compound, system, functional, remark, charge-state transition level (0/-) referenced to the VBM [eV], "pressure dependence of the (0/-1) level above E_V, d(E_T − E_V)/dP [meV/GPa]", pressure coefficient of the energy separation from the (0/-1) level up to the CBM [meV/GPa]
monoclinic HfO2, "silicon substituting for hafnium (Si_Hf), in its lowest form at each charge", DD-r2SCAN, not checked against measurements, 5.19, 31, -23